1. Co7Ge3Si (P3m1, No. 156), Sb_Ge (8-fold site), 8.33% Sb: EV93 D(E) averaged from about 0.4 eV below to about 0.4 eV above EF 1.084 states/eV per atom, DOS spin polarization near EF -35.79 %, total magnetization of the cell 15.7 μB, largest local spin magnetic moment μ_spin 1.217 μB
2. Al2CV3 (P4132, No. 213), B_C, 1 in 4: GGA-PBEsol D(E) averaged from about 0.4 eV below to about 0.4 eV above EF 0.533 states/eV per atom
3. Li2O3Re (R-3c, No. 167), vanadium atom occupying a Re lattice site, 1 in 8: GGA-PBEsol (remark: doubtful) D(E) averaged from about 0.4 eV below to about 0.4 eV above EF 0.248 states/eV per atom, DOS spin polarization near EF 21.64 %, total magnetization of the cell 3.873 μB, largest local spin magnetic moment μ_spin 1.324 μB
4. ordered Hf0.2Ti0.8C (C2/m, No. 12), v_C^{0} (next to 2 Hf and 4 Ti), 30-atom cell: r²SCAN+SOC D(E) averaged from about 0.4 eV below to about 0.4 eV above EF 0.179 states/eV per atom
5. Ta3NbV2C3 (Cm): HISS D(E) averaged from about 0.4 eV below to about 0.4 eV above EF 0.239 states/eV per atom
6. Al2NbTi (P4/mmm, No. 123): AM05 D(E) averaged from about 0.4 eV below to about 0.4 eV above EF 0.630 states/eV per atom
7. Al2Cu2IrNiTi2 (P-4m2, No. 115), Ni_Cu^{0} (site 2 of 2), 32-atom cell: r²SCAN+rVV10 D(E) averaged from about 0.4 eV below to about 0.4 eV above EF 0.553 states/eV per atom
8. CrZn6 (I4/mmm, No. 139), Li_Zn (site 1 of 2), 1 in 24: r²SCAN+rVV10 D(E) averaged from about 0.4 eV below to about 0.4 eV above EF 0.344 states/eV per atom, DOS spin polarization near EF 0.20 %, total magnetization of the cell 0.440 μB, largest local spin magnetic moment μ_spin 3.153 μB
9. γ-CMo, Zn_Mo, 1 in 18: HSE D(E) averaged from about 0.4 eV below to about 0.4 eV above EF 0.182 states/eV per atom
10. TaW3S2Se6 (Pm): optB88-vdW D(E) averaged from about 0.4 eV below to about 0.4 eV above EF 0.271 states/eV per atom
11. Nb5WC3 (P3m1), neutral Nb-on-W antisite, 36-atom cell: r²SCAN D(E) averaged from about 0.4 eV below to about 0.4 eV above EF 0.394 states/eV per atom
12. Al2GaZr (I4/mmm, No. 139), v_Al^{0}, 36-atom cell: HSE D(E) averaged from about 0.4 eV below to about 0.4 eV above EF 0.300 states/eV per atom
13. Ir3Nb (Pm-3m, No. 221): r²SCAN+D3(BJ) D(E) averaged from about 0.4 eV below to about 0.4 eV above EF 0.384 states/eV per atom
14. Ga5Ir6Ni (Immm, No. 71): GGA-PBEsol D(E) averaged from about 0.4 eV below to about 0.4 eV above EF 0.477 states/eV per atom, DOS spin polarization near EF -18.32 %, shear modulus (VRH average) 82.86 GPa, isotropic Young's modulus in the Voigt–Reuss–Hill (VRH) scheme 224.2 GPa, largest local spin magnetic moment μ_spin 0.493 μB, VRH Poisson's ratio 0.353
15. TaCoNiSi3 (R3m), As substituting for Si (next to 3 Co and 1 Ni), 1 in 12: optPBE-vdW D(E) averaged from about 0.4 eV below to about 0.4 eV above EF 0.359 states/eV per atom
16. Ag6In4Sr (P3, No. 143), Tl_In (11-fold site), 1 in 12: HSE D(E) averaged from about 0.4 eV below to about 0.4 eV above EF 0.343 states/eV per atom